Simulation summary

Q: What does PET-OMAD-S (machine-learned potential) give for TaVPt6 (space group Pmm2)?
A: The alloy formation enthalpy from the Pmmn parent compounds VPt3 and TaPt3 is 4.638 meV per atom.